At the rMS-RPBEl level, a neutral La-on-Ca antisite (La(Ca)) in CaLa3Pt2 (Pmc21) (24-atom cell, chemical potentials of the pure elements) (remark: doubtful: it includes the strain energy of another functional's geometry) shows a formation energy of -0.27 eV.
According to r2SCAN, the (100) surface of PdIn2 (I4/mcm) (13.1 Å film) has a mean distance to the nearest neighbour of 2.754 Å, a distance between the film's outermost nuclei of 11.72 Å and a shortest distance between two atoms of 2.720 Å.
At the LDA level, PuMn2Si2 (I4/mmm) shows a volume of 14.5 Å³/atom.
According to PET-OMat-S (machine-learned potential), Mo8IrRuPt4Ni2 (Imm2) has a formation energy of -0.10 eV/atom.
According to rev-vdW-DF2, a neutral Nb vacancy in Nb2CP (P63/mmc) (32-atom cell) has a density of states within about 0.4 eV of the Fermi level of 0.283 states/eV per atom.
At the r2SCAN+D3(BJ) level, BrCl (Cmcm) shows a lattice constant a of 6.459 Å, a lattice constant b of 4.609 Å and a lattice constant c of 7.700 Å.
At the r2SCAN level, Zr substituting for Sc (Zr(Sc)) (14-fold site) in Sc3VRu4 (P4/mmm) (site fraction 1/12) (remark: doubtful) shows a density of states within about 0.4 eV of the Fermi level of 0.505 states/eV per atom.
At the PBEsol level, the (010) surface of Cd3O2S (Cc) (11.3 Å slab) shows a surface energy of 0.57 J/m2.
According to r2SCAN, In substituting for Hg (In(Hg)) in ordered Hg0.5Zn0.5S0.5Se0.5 (P2221) (site fraction 1/8) has a lattice constant a of 5.770 Å, a lattice constant b of 5.883 Å, a lattice constant c of 5.771 Å, a mean distance from the doped site to its 4 nearest neighbours of 2.568 Å and a change in volume per atom of 1.168 %.
At the SevenNet-l3i5 (machine-learned potential) level, Hf3Mn2Fe (P4/mmm) shows an elastic constant C44 of 3.47 GPa, a Poisson's ratio (Hill average) of 0.455, a longitudinal speed of sound in a polycrystal of 3.752 km/s, a transverse speed of sound in a polycrystal of 1.081 km/s and an elastic Debye temperature of 145.9 K.
According to SG4, Ag substituting for Zn (6-fold site) in Hf3Zn3N (Fd-3m) (1 in 12) (remark: doubtful: it includes the strain energy of another functional's geometry) has a substitution energy of 0.32 eV.
According to vdW-DF3-opt1, Pd4Te (P-421c) has a density of states within about 0.2 eV of the Fermi level of 0.421 states/eV per atom.
According to r2SCAN, a neutral Ru vacancy (V(Ru)) in TaRuGe (P-6m2) (36 atoms per supercell) has a density of states within about 0.4 eV of the Fermi level of 0.519 states/eV per atom.
At the HSE06 level, Mo substituting for vanadium (Mo(V)) in Ca2VIr3 (P63/mmc) (site fraction 1/6) (remark: doubtful: it includes the strain energy of another functional's geometry) shows a substitution energy of 0.64 eV.
At the r2SCAN level, PdAu3Sn6 (P21/c) shows a density of states within about 0.4 eV of the Fermi level of 0.368 states/eV per atom.
At the PBEsol level, a neutral Ta-on-Mg antisite (Ta(Mg)) in Mg3TiTa3N8 (R-3m) (30 atoms per supercell) (remark: doubtful: the average over energy may be far from the value at the Fermi level itself, and can even change the other way) shows a density of states within about 0.4 eV of the Fermi level of 0.215 states/eV per atom.
According to PBEsol, the (100) surface of Hf3Si2 (P4/mbm) (10.5 Å slab) has a surface energy of 2.60 J/m2.
According to HISS, Y substituting for Sc (Y(Sc)) in a sheet of Sc2Se3 (scandium(III) selenide) (site fraction 1/14) has an ionization potential of 7.46 eV.
At the HSE06 level, CoPtNi4 (Cmmm) (remark: doubtful: the cell isn't fully relaxed) shows a magnetic moment of 1.01 μB/atom.
At the PET-OMat-S (machine-learned potential) level, ordered SnSi2.5Ge1.5C2 (Cm) shows a formation energy of 0.35 eV/atom.
At the SOGGA level, a neutral Se vacancy (V(Se)) in NpAsSe (P4/nmm) (24-atom cell, chemical potentials of the pure elements) (remark: doubtful: it includes the strain energy of another functional's geometry) shows a formation energy of 3.87 eV.
According to r2SCAN, AgLiMnAsTe4 (I-4) has a volume of 31.3 Å³/atom.
At the OFR2 level, Ta3Nb2TiC6 (P-1) shows a density of states within about 0.4 eV of the Fermi level of 0.341 states/eV per atom.
At the r2SCAN level, a neutral Al vacancy (next to 4 Al, 2 Ir and 8 Sc) in Sc4IrAl3 (Pmmm) (32-atom cell, from the pure elements) shows a formation energy of 1.28 eV.